hexagonal Cu₃Mg₂Ge (P6₃/mmc) | DFT-r2SCAN | volume per atom 14.5 Å^3/atom
YPt7Ge2 (I4/mmm) | DFT-r2SCAN | volume per atom 16.8 Å^3/atom